Calculated properties

bare Mo(110) versus amorphous Si3N4 with 4.3 NH2 and 4.3 NH per nm², initial uptake of MoCl5 after the inhibitor trichloro(propyl)silane (100 Pa; a layer with a one-molecule gap in each cell wherever it stays), precursor at 10 Pa
functional: transition-state theory on r²SCAN+rVV10 (no better than guessing on published processes)
remark: this method missed its lab check on sticking probabilities; first steps on ideal surfaces, not a film's selectivity; one patch of a glass that a learned potential made; the slab has a lower form; this approach missed its lab check on selectivity; uptake on Mo(110) may be too high; uptake on Si3N4 is rough
log10 of the uptake rate ratio of Mo(110) to Si3N4 at 250 °C: 10.7
log10 of the uptake rate ratio of Mo(110) to Si3N4 at 400 °C: 9.6